Crystal; Space group; Theory; Volume [Å³/atom]
TaNbPd3; Cmcm; PET-OMAD-S (machine-learned potential); 15.5
MgTi4SnC2; P-6m2; PBEsol; 14.9